Calculations on tetragonal Tl2Mg (#139) with r²SCAN yield an enthalpy of formation of 0.01 eV atom⁻¹.
Calculations on hexagonal Th2CuPN2 (#194) with r²SCAN yield an enthalpy of formation of -1.60 eV atom⁻¹.
Calculations on trigonal LiNa2F3 (#164) with PBEsol yield an enthalpy of formation of -2.75 eV atom⁻¹.
Calculations on monoclinic Pb2TlS2Br (#12) with r2SCAN+rVV10 yield an enthalpy of formation of -0.73 eV atom⁻¹.
Calculations on Zr2NS2Cl (P-3m1) with r2SCAN+rVV10 yield an enthalpy of formation of -1.99 eV atom⁻¹.
Calculations on rhombohedral Ti2BiNS2 (#166) with r²SCAN yield an enthalpy of formation of -1.30 eV atom⁻¹.
With r²SCAN, we obtain for hexagonal Cd3Cu2Ca (#191) an enthalpy of formation of -0.12 eV atom⁻¹.
With r²SCAN, we obtain for orthorhombic gallium monoxide (#44) an enthalpy of formation of -1.73 eV atom⁻¹.
With r²SCAN, we obtain for rhombohedral diboron trisulfide (#167) an enthalpy of formation of -0.40 eV atom⁻¹. As measured, B2S3 (phase not stated) has a formation enthalpy of -240.6 kJ/mol (298 K).
Calculations on tetragonal BaRaN2H2 (#99) with PBEsol yield an enthalpy of formation of -0.61 eV atom⁻¹.
Calculations on trigonal MgTeCl6 (#163) with r2SCAN+rVV10 yield an enthalpy of formation of -1.31 eV atom⁻¹.
With r2SCAN+rVV10, we obtain for monoclinic ordered BiI0.5Br0.5 (#12) an enthalpy of formation of -0.43 eV atom⁻¹.
Calculations on orthorhombic IrTc (#51) with r²SCAN yield an enthalpy of formation of -0.33 eV atom⁻¹.
With r²SCAN, we obtain for tetragonal Al3AgY (#119) an enthalpy of formation of -0.38 eV atom⁻¹.
With r2SCAN+rVV10, we obtain for rhombohedral thallium lead trichloride (#161) an enthalpy of formation of -1.32 eV atom⁻¹.
With rev-vdW-DF2, we obtain for tetragonal BiLiOI2 (#129) an enthalpy of formation of -1.08 eV atom⁻¹.
With r2SCAN+rVV10, we obtain for Ba2In13BiTe2 (Cmcm) an enthalpy of formation of -0.43 eV atom⁻¹.
Calculations on rhombohedral rhodium triphosphide (#167) with r²SCAN yield an enthalpy of formation of 0.01 eV atom⁻¹.
Calculations on tetragonal YSbS (#129) with r²SCAN yield an enthalpy of formation of -1.60 eV atom⁻¹.
Calculations on tetragonal ordered Mg0.25Hg0.5Zn0.25S (#82) with r²SCAN yield an enthalpy of formation of -0.75 eV atom⁻¹.
With PBEsol, we obtain for rhombohedral Ta4ScC3 (#166) an enthalpy of formation of -0.67 eV atom⁻¹.
With r²SCAN, we obtain for tetragonal FeMnTc4Ge2 (#123) an enthalpy of formation of -0.16 eV atom⁻¹.
Calculations on orthorhombic TiGa2Sr3O8 (#29) with r²SCAN yield an enthalpy of formation of -2.89 eV atom⁻¹.
Calculations on monoclinic Bi6NiBr (#8) (no spin) with r2SCAN+rVV10 yield an enthalpy of formation of -0.10 eV atom⁻¹.
Calculations on rhombohedral ordered Na0.5Li0.5SbO3 (#146) with r²SCAN yield an enthalpy of formation of -1.76 eV atom⁻¹.
Calculations on orthorhombic niobium oxide diiodide (#31) with r2SCAN+D4 yield an enthalpy of formation of -1.48 eV atom⁻¹.
Calculations on trigonal SmLi3Sb2 (#164) with r²SCAN yield an enthalpy of formation of -0.99 eV atom⁻¹.
With r²SCAN, we obtain for cubic AgBaH3 (#221) an enthalpy of formation of -0.34 eV atom⁻¹.
With r2SCAN+rVV10, we obtain for hexagonal BiBaLi (#187) an enthalpy of formation of -0.98 eV atom⁻¹.
With HSE06, we obtain for trigonal ordered K1.5Na0.5PO3F (#164) an enthalpy of formation of -2.50 eV atom⁻¹.
Calculations on Zr2PTe (P63/mmc) (no spin) with r²SCAN yield an enthalpy of formation of -1.08 eV atom⁻¹.
Calculations on tetragonal PdCa2H4 (#139) with r2SCAN+rVV10 yield an enthalpy of formation of -0.62 eV atom⁻¹.